| formula | space group | case | functional | remark | result |
|---|---|---|---|---|---|
| SnSi2 | Imma | -2.25% biaxial strain in the (001) plane, other dimensions held | DFT (PBEsol) | - | density of states N(E) averaged over approximately EF ± 0.2 eV 0.170 states/eV per atom; strain energy 12.83 meV atom⁻¹; average in-plane stress (tensile positive) -3.787 GPa |
| NbNi2 | Immm | on the lattice of NbPt2 | DFT (LDA) | - | density of states N(E) averaged over approximately EF ± 0.2 eV 0.965 states/eV per atom; Fermi-surface average of vF 3.471 10⁵ m/s |
| orthorhombic CaIrZn | Imma | - | DFT (PBEsol) | - | density of states N(E) averaged over approximately EF ± 0.2 eV 0.722 states/eV per atom; G_VRH 46.53 GPa; Young's modulus (Voigt–Reuss–Hill average) 122.9 GPa; ħω_p (directional average) 3.740 eV; direction-averaged ρλ 14.64 10⁻¹⁶ Ω m²; Poisson's ratio (Hill) 0.321 |
| tetragonal SrRhAl6 | P4/mmm | - | hybrid DFT (HSE06) | - | density of states N(E) averaged over approximately EF ± 0.2 eV 0.315 states/eV per atom |
| cubic AuAg | Fd-3m | - | hybrid DFT (HSE06) | doubtful | density of states N(E) averaged over approximately EF ± 0.2 eV 0.262 states/eV per atom |
| B11 TiAg | - | under +3.6% shear between [100] and [001] | DFT (LDA) | - | density of states N(E) averaged over approximately EF ± 0.2 eV 0.517 states/eV per atom; Fermi-surface average of vF 3.539 10⁵ m/s; strain energy 4.545 meV atom⁻¹; σ_shear 2.513 GPa |
| LaAl4 | I4/mmm | - | DFT (LDA) | - | density of states N(E) averaged over approximately EF ± 0.2 eV 0.492 states/eV per atom |
| Pt2AgCu | P4mm | - | hybrid DFT (HSE06) | - | density of states N(E) averaged over approximately EF ± 0.2 eV 0.388 states/eV per atom; Fermi-surface average of vF 8.408 10⁵ m/s |
| SrCa3Ag | Pm-3m | - | DFT (PBEsol) | doubtful | density of states N(E) averaged over approximately EF ± 0.2 eV 1.204 states/eV per atom |
| tetragonal CaInN | P4/nmm | cell parameters taken from SrInN | TM | - | density of states N(E) averaged over approximately EF ± 0.2 eV 0.149 states/eV per atom |
| Heusler HfPd2Sn | - | +1.6% (001) biaxial strain | DFT (r2SCAN) | - | density of states N(E) averaged over approximately EF ± 0.2 eV 0.368 states/eV per atom; Fermi-surface average of vF 5.453 10⁵ m/s; strain energy -0.822 meV atom⁻¹; average in-plane stress (tensile positive) -0.232 GPa |
| cubic TiPdCoGa | F-43m | - | DFT (PBEsol) | - | density of states N(E) averaged over approximately EF ± 0.2 eV 0.900 states/eV per atom; Fermi-surface average of vF 2.636 10⁵ m/s; spin polarisation near the Fermi level -11.13 %; largest atomic spin magnetic moment 0.479 μB |